DFT results

* methylated amorphous SiO2 (a model of SiOCH), with 2.8 Si-CH3 and 1.4 OH per nm², reaction OH* + benzotriazole → C6H4N3* + H2O, 1.45 nm² cell, gas at 10 Pa: transition-state theory on r²SCAN+rVV10 (remark: this method missed its lab check on sticking probabilities; one patch of a glass that a learned potential made; the slab may have a lower form) Arrhenius activation energy of the reaction from the adsorbed state at 250 °C 1.32 eV, log10 of the prefactor of the reaction from the adsorbed state in s⁻¹ at 250 °C 11.6, log k (base 10, k in s⁻¹) for the surface reaction from the adsorbed state at 250 °C -1.1, base-10 logarithm of the reverse rate coefficient in s⁻¹ at 250 °C 7.1, log10 of the reaction probability per surface collision at 250 °C -10.7